DFT results

| Formula | Symmetry | Case | Method | Remark | Result |
|---|---|---|---|---|---|
| HZO (HfZrO₄) | P2₁ | substitutional cerium on the zirconium site (Ce(Zr)), atomically ordered alloy, each species in equilibrium with its pure elemental phase | r²SCAN with HSE06 band edges | not checked against measurements | formation energy with the Fermi level at midgap 0.72 eV; favoured charge state with the Fermi energy at the middle of the band gap 0.00 e |
| rhombohedral YOF | R-3m | interstitial Zn, with the pure elements as reservoirs | HSE06 hybrid DFT | a lower state may be missing; not checked against measurements | formation energy with the Fermi level at midgap 3.00 eV; favoured charge state with the Fermi energy at the middle of the band gap 2 e; defect formation energy of the +2 charge state for EF at the valence band edge -3.63 eV; defect formation energy of the 0 charge state for EF at the valence band edge 5.58 eV |
| ZrSiO4 | I41/amd | As on Zr's site, with the pure elements as reservoirs | HSE06 hybrid DFT | a hybrid suits this metal reservoir poorly; not checked against measurements | formation energy with the Fermi level at midgap 9.67 eV; favoured charge state with the Fermi energy at the middle of the band gap -1 e; defect formation energy of the +1 charge state for EF at the valence band edge 9.20 eV; defect formation energy of the -1 charge state for EF at the valence band edge 12.89 eV |
| zinc-blende boron phosphide | F4̄3m | copper replacing boron, each chemical potential set to the energy per atom of the pure element | r²SCAN with HSE06 band edges + a polaron self-interaction correction | not checked against measurements | formation energy with the Fermi level at midgap 3.42 eV; favoured charge state with the Fermi energy at the middle of the band gap -1 e |
| 3C-SiC | F-43m | interstitial Cu, with the pure elements as reservoirs | r²SCAN with HSE06 band edges | a lower state may be missing; not checked against measurements | formation energy with the Fermi level at midgap 4.23 eV; favoured charge state with the Fermi energy at the middle of the band gap 1 e |
| HfO2 | Pca21 | P on O's site, on the 4a site with 3 Hf + 1 O neighbours at a mean 2.21 Å, with the pure elements as reservoirs | r²SCAN with HSE06 band edges | not checked against measurements | formation energy with the Fermi level at midgap 8.52 eV; favoured charge state with the Fermi energy at the middle of the band gap 1 e |
| hafnium silicate (HfSiO₄) | I4₁/amd | substitutional molybdenum on the hafnium site (Mo(Hf)), each chemical potential set to the energy per atom of the pure element | HSE06 hybrid DFT | a hybrid suits this metal reservoir poorly; not checked against measurements | formation energy with the Fermi level at midgap 6.92 eV; favoured charge state with the Fermi energy at the middle of the band gap 0.00 e; defect formation energy of the +2 charge state for EF at the valence band edge 2.32 eV; defect formation energy of the +1 charge state for EF at the valence band edge 3.95 eV; defect formation energy of the 0 charge state for EF at the valence band edge 6.92 eV; defect formation energy of the -1 charge state for EF at the valence band edge 11.27 eV |
| indium gallium zinc oxide (ZnInGaO₄) | R3m | substitutional tantalum on the gallium site (Ta(Ga)), each chemical potential set to the energy per atom of the pure element | r²SCAN with HSE06 band edges | not checked against measurements | formation energy with the Fermi level at midgap -3.86 eV; favoured charge state with the Fermi energy at the middle of the band gap 2 e |